Formula; Symmetry; System; Method; Remark; Surface energy [J/m²]
tetragonal YPd₂Zn₄(100) surface; #136; t_film = 11.0 Å; optB88-vdW; doubtful: it includes the strain energy of another functional's geometry; 1.50
tetragonal MoRh₃Al₂(110) surface; #123; t_film = 6.1 Å; r²SCAN; -; 2.42